First-principles data

crystal & space group & functional & density [g/cm3] & E$_{coh}$ per atom [eV per atom] & total density of states (TDOS) at E$_{F}$ [per eV per atom] \\
\hline
triclinic CuMn$_{4}$Ti$_{3}$O$_{12}$ & #1 & r2SCAN & 4.94 & 5.73 & 0.191 \\